DFT results

crystal & space group & system & functional & remark & result \\
\hline
molybdenum phosphide (MoP) & P-6m2 & Pt impurity, element-rich limits at μ_i = μ_i(pure element) or where a vacancy formation energy reaches zero, other compounds neglected & PBEsol on r²SCAN geometries & not checked against measurements & activation energy for interstitial diffusion at equilibrium under Mo-rich conditions, referenced to the most stable site 5.71 eV; activation energy for interstitial diffusion at equilibrium under P-rich conditions, referenced to the most stable site 6.77 eV \\
Nb2N & P-31m & dissolved Sb, rich limits set by the pure elements or spontaneous vacancies, ignoring other compounds & PBEsol on r²SCAN geometries & not checked against measurements; a lower, disordered structure isn't counted; this route is in doubt & activation energy for interstitial diffusion at equilibrium under Nb-rich conditions, referenced to the most stable site 5.09 eV; activation energy for interstitial diffusion at equilibrium under N-rich conditions, referenced to the most stable site 6.70 eV \\
ruthenium monosilicide (RuSi) & Pm-3m & Be impurity, element-rich limits at μ_i = μ_i(pure element) or where a vacancy formation energy reaches zero, other compounds neglected & optB86b-vdW on r²SCAN geometries & not checked against measurements & activation energy for interstitial diffusion at equilibrium under Ru-rich conditions, referenced to the most stable site 5.51 eV; activation energy for interstitial diffusion at equilibrium under Si-rich conditions, referenced to the most stable site 4.91 eV \\
palladium silicide (Pd₂Si) & P-62m & Pt impurity, element-rich limits at μ_i = μ_i(pure element) or where a vacancy formation energy reaches zero, other compounds neglected & PBEsol on r²SCAN geometries & not checked against measurements; this route is in doubt & activation energy for interstitial diffusion at equilibrium under Pd-rich conditions, referenced to the most stable site 2.27 eV; activation energy for interstitial diffusion at equilibrium under Si-rich conditions, referenced to the most stable site 3.42 eV \\
TaN & P-62m & dissolved Mn, rich limits set by the pure elements or spontaneous vacancies, ignoring other compounds & r2SCAN meta-GGA & not checked against measurements; may not be converged with the cell's size; this route is in doubt & activation energy for interstitial diffusion at equilibrium under Ta-rich conditions, referenced to the most stable site 7.14 eV; activation energy for interstitial diffusion at equilibrium under N-rich conditions, referenced to the most stable site 9.84 eV \\
Nb4N3 & I4/mmm & dissolved Ta, rich limits set by the pure elements or spontaneous vacancies, ignoring other compounds & RPBE on r²SCAN geometries & not checked against measurements & activation energy for interstitial diffusion at equilibrium under Nb-rich conditions, referenced to the most stable site 8.45 eV; activation energy for interstitial diffusion at equilibrium under N-rich conditions, referenced to the most stable site 9.82 eV \\
tungsten disilicide (WSi₂) & I4/mmm & Sb impurity, element-rich limits at μ_i = μ_i(pure element) or where a vacancy formation energy reaches zero, other compounds neglected & RPBE on r²SCAN geometries & not checked against measurements; may not be converged with the cell's size; this route is in doubt & activation energy for interstitial diffusion at equilibrium under W-rich conditions, referenced to the most stable site 9.09 eV; activation energy for interstitial diffusion at equilibrium under Si-rich conditions, referenced to the most stable site 8.64 eV \\
rhodium silicide (RhSi) & Pnma & Ga impurity, element-rich limits at μ_i = μ_i(pure element) or where a vacancy formation energy reaches zero, other compounds neglected & PBEsol on r²SCAN geometries & not checked against measurements & activation energy for interstitial diffusion at equilibrium under Rh-rich conditions, referenced to the most stable site 4.10 eV; activation energy for interstitial diffusion at equilibrium under Si-rich conditions, referenced to the most stable site 2.45 eV \\
divanadium nitride (V₂N) & P-31m & Cr impurity, element-rich limits at μ_i = μ_i(pure element) or where a vacancy formation energy reaches zero, other compounds neglected & RPBE on r²SCAN geometries & not checked against measurements & activation energy for interstitial diffusion at equilibrium under V-rich conditions, referenced to the most stable site 4.65 eV; activation energy for interstitial diffusion at equilibrium under N-rich conditions, referenced to the most stable site 5.92 eV \\
tungsten mononitride (WN) & Pm-3m & Ca impurity, element-rich limits at μ_i = μ_i(pure element) or where a vacancy formation energy reaches zero, other compounds neglected & RPBE on r²SCAN geometries & not checked against measurements & activation energy for interstitial diffusion at equilibrium under W-rich conditions, referenced to the most stable site 6.36 eV; activation energy for interstitial diffusion at equilibrium under N-rich conditions, referenced to the most stable site 6.36 eV \\
dimolybdenum carbide (Mo₂C) & Pbcn & Li impurity, element-rich limits at μ_i = μ_i(pure element) or where a vacancy formation energy reaches zero, other compounds neglected & r2SCAN meta-GGA & not checked against measurements & activation energy for interstitial diffusion at equilibrium under Mo-rich conditions, referenced to the most stable site 3.81 eV; activation energy for interstitial diffusion at equilibrium under C-rich conditions, referenced to the most stable site 4.07 eV \\
iridium oxide (IrO₂) & P4₂/mnm & Re impurity, element-rich limits at μ_i = μ_i(pure element) or where a vacancy formation energy reaches zero, other compounds neglected & RPBE on r²SCAN geometries & not checked against measurements & activation energy for interstitial diffusion at equilibrium under Ir-rich conditions, referenced to the most stable site 6.68 eV; activation energy for interstitial diffusion at equilibrium under O-rich conditions, referenced to the most stable site 8.51 eV \\
VN & P-6m2 & dissolved Ir, rich limits set by the pure elements or spontaneous vacancies, ignoring other compounds & RPBE on r²SCAN geometries & not checked against measurements; this route is in doubt & activation energy for interstitial diffusion at equilibrium under V-rich conditions, referenced to the most stable site 8.61 eV; activation energy for interstitial diffusion at equilibrium under N-rich conditions, referenced to the most stable site 10.55 eV \\
tantalum hemicarbide (Ta₂C) & P-3m1 & Sn impurity, element-rich limits at μ_i = μ_i(pure element) or where a vacancy formation energy reaches zero, other compounds neglected & optB86b-vdW on r²SCAN geometries & not checked against measurements & activation energy for interstitial diffusion at equilibrium under Ta-rich conditions, referenced to the most stable site 8.08 eV; activation energy for interstitial diffusion at equilibrium under C-rich conditions, referenced to the most stable site 9.07 eV \\
titanium disilicide (TiSi₂) & Cmcm & Ta impurity, element-rich limits at μ_i = μ_i(pure element) or where a vacancy formation energy reaches zero, other compounds neglected & r2SCAN meta-GGA & not checked against measurements & activation energy for interstitial diffusion at equilibrium under Ti-rich conditions, referenced to the most stable site 6.18 eV; activation energy for interstitial diffusion at equilibrium under Si-rich conditions, referenced to the most stable site 7.56 eV \\
niobium disilicide (NbSi₂) & P6₂22 & Ge impurity, element-rich limits at μ_i = μ_i(pure element) or where a vacancy formation energy reaches zero, other compounds neglected & optB86b-vdW on r²SCAN geometries & not checked against measurements & activation energy for interstitial diffusion at equilibrium under Nb-rich conditions, referenced to the most stable site 4.82 eV; activation energy for interstitial diffusion at equilibrium under Si-rich conditions, referenced to the most stable site 4.02 eV \\
Ni2Si & Pnma & dissolved Sn, rich limits set by the pure elements or spontaneous vacancies, ignoring other compounds & optB86b-vdW on r²SCAN geometries & not checked against measurements; this route is in doubt & activation energy for interstitial diffusion at equilibrium under Ni-rich conditions, referenced to the most stable site 6.68 eV; activation energy for interstitial diffusion at equilibrium under Si-rich conditions, referenced to the most stable site 5.07 eV \\
trinickel silicide (Ni₃Si) & Pm-3m & Re impurity, element-rich limits at μ_i = μ_i(pure element) or where a vacancy formation energy reaches zero, other compounds neglected & RPBE on r²SCAN geometries & not checked against measurements & activation energy for interstitial diffusion at equilibrium under Ni-rich conditions, referenced to the most stable site 5.02 eV; activation energy for interstitial diffusion at equilibrium under Si-rich conditions, referenced to the most stable site 4.59 eV \\
MoN & Pnma & dissolved Re, rich limits set by the pure elements or spontaneous vacancies, ignoring other compounds & optB86b-vdW on r²SCAN geometries & not checked against measurements; the perfect host can distort, which makes this less sure; this route is in doubt & activation energy for interstitial diffusion at equilibrium under Mo-rich conditions, referenced to the most stable site 10.23 eV; activation energy for interstitial diffusion at equilibrium under N-rich conditions, referenced to the most stable site 11.30 eV \\
nickel disilicide (NiSi₂) & Fm-3m & V impurity, element-rich limits at μ_i = μ_i(pure element) or where a vacancy formation energy reaches zero, other compounds neglected & RPBE on r²SCAN geometries & not checked against measurements; this route is in doubt & activation energy for interstitial diffusion at equilibrium under Ni-rich conditions, referenced to the most stable site 4.94 eV; activation energy for interstitial diffusion at equilibrium under Si-rich conditions, referenced to the most stable site 4.94 eV \\